Computed values

Compound & Symmetry & System & experiment & Theory & Remark & Formation energy from the elements [eV atom⁻¹] \\
\hline
Mo$_4$Ta$_2$NbHf & #123 & - & - & AM05 & doubtful: it includes the strain energy of another functional's geometry & -0.11 \\
CaNa$_2$Se$_2$ & #72 & - & - & DFT (LDA) & - & -1.29 \\
TaBiPb$_2$O$_6$ & #123 & - & - & DFT-r2SCAN & - & -1.66 \\
Al2NP & R3m & - & - & MACE-MPA-0+D3(BJ) (machine-learned potential) & - & -0.81 \\
Mg$_2$AgAu & #123 & - & - & optB88-vdW & doubtful: it includes the strain energy of another functional's geometry & -0.47 \\
Cu$_5$AgPt$_2$ & #65 & - & - & SevenNet-l3i5 (machine-learned potential) & - & -0.11 \\
AlMo$_2$ & #225 & - & - & WC & - & 0.90 \\
Hf$_2$CGe & #44 & - & - & LAK & doubtful: it includes the strain energy of another functional's geometry & -0.07 \\
AlInO$_3$ & #160 & - & - & PBE+D3(BJ) & - & -1.94 \\
SbGa$_3$N$_4$ & #6 & - & - & PET-MAD-S 1.6 (machine-learned potential) & - & -0.15 \\
γ-Ge3N4 & Fd-3m & - & Ge3N4 (phase not stated): formation enthalpy -67 kJ/mol, or -0.099 eV/atom (298 K) & DFT (LDA) & - & -0.31 \\
ordered Ga$_{0.5}$In$_{0.25}$Al$_{0.25}$As & #156 & - & - & MS2 & doubtful: it includes the strain energy of another functional's geometry & -0.35 \\
h-BN & - & started as P63/mmc & formation enthalpy -252.5 kJ/mol (hexagonal, 298 K) & rev-vdW-DF2 & - & -1.37 \\
GeSb$_2$Se$_4$ & - & 2D slab & - & DFT (LDA) & - & -0.17 \\
InGaAlSb3 & P3m1 & - & - & LAK & - & -0.27 \\
Ga$_2$NP & #187 & - & - & DFT (LDA) & - & 0.34 \\
WMoN2 & Pmm2 & - & - & DFT (LDA) & - & -0.86 \\
In$_6$Te$_2$Se$_3$S & #8 & - & - & r²SCAN+D3(BJ) & - & -0.59 \\
CrBe$_{12}$ & #139 & - & - & r²SCAN+rVV10 & doubtful: it includes the strain energy of another functional's geometry & -0.06 \\
AuScTe2 & R3m & - & - & DFT-r2SCAN & doubtful: it includes the strain energy of another functional's geometry & -0.75 \\
AlBN$_2$ & #8 & - & - & PET-MAD-S 1.6 (machine-learned potential) & - & -1.07 \\
Mg$_4$Sb$_2$O & #139 & - & - & DFT-PBE & - & -0.99 \\
WSTe & P-6m2 & - & - & DFT (LDA) & doubtful: it includes the strain energy of another functional's geometry & -0.50 \\
NiPd & #129 & - & - & PET-OMat-S (machine-learned potential) & - & 0.01 \\
Sr3CaV2O9 & P-62c & - & - & PBE+U & - & -2.99 \\
InCu & #123 & started as P4/mmm & - & DFT-r2SCAN & doubtful: it includes the strain energy of another functional's geometry & 0.13 \\
Zn2SeTe & Pm & - & - & DFT-PBEsol & - & -0.52 \\
SbNbSe$_4$ & #65 & - & - & SevenNet-0 (machine-learned potential) & - & -0.37 \\
ordered PtPdGe$_{0.5}$Si$_{0.5}$ & #47 & - & - & DFT (LDA) & doubtful: it includes the strain energy of another functional's geometry & -0.52 \\
ZnGeN2 & P21/c & - & - & revPBE & doubtful: it includes the strain energy of another functional's geometry & 0.04 \\
Sn$_7$C & #38 & - & - & r²SCAN+SOC & doubtful: it includes the strain energy of another functional's geometry & 0.44 \\
In3GaN4 & Pm & - & - & revPBE & doubtful: it includes the strain energy of another functional's geometry & 0.15 \\